ωB97M-V//ωB97X-D3(BJ) predicts that the gas-phase dissociation RuF2Cl2⁺ → RuF2Cl + Cl⁺ (remark: not checked against measurements) has a dissociation energy at 0 K of 4.73 eV.

ωB97M-V//ωB97X-D3(BJ) predicts that the gas-phase dissociation CH2C≡CH⁻ → CHCCH⁻ + H (parent molecule: propargyl radical) (remark: not checked against measurements) has a dissociation energy at 0 K of 3.97 eV.

ωB97M-V//ωB97X-D3(BJ) gives the gas-phase dissociation WOF4(NHMe2)⁺ (in loosely held pieces) → WOF4⁺ + HNMe2 (remark: not checked against measurements) a dissociation energy at 0 K of 4.97 eV.

ωB97M-V//ωB97X-D3(BJ) predicts that the fragmentation of gaseous HCOCl⁺ to HCO⁺ and a neutral Cl atom (remark: not checked against measurements) has a dissociation energy at 0 K of 0.42 eV.

ωB97M-V//ωB97X-D3(BJ) gives the gas-phase dissociation MoCl3(OiPr)⁺ → MoCl2(OiPr)⁺ + Cl (remark: not checked against measurements) a dissociation energy at 0 K of 3.20 eV.

ωB97M-V//ωB97X-D3(BJ) predicts that removal of a neutral NH₂ fragment from PH(NH₂)⁺ in vacuum to leave PH⁺ (remark: not checked against measurements) has a dissociation energy at 0 K of 6.07 eV.

ωB97M-V//ωB97X-D3(BJ) gives the gas-phase dissociation TiMeCl3⁻ → TiMeCl2 + Cl⁻ (remark: not checked against measurements; unsure, as CCSD(T) disagrees) a dissociation energy at 0 K of 2.90 eV.

ωB97M-V//ωB97X-D3(BJ) predicts that the gas-phase dissociation BCl3(NHMe2)⁺ (in loosely held pieces) → BCl2(NHMe2)⁺ + Cl (remark: not checked against measurements) has a dissociation energy at 0 K of 0.98 eV.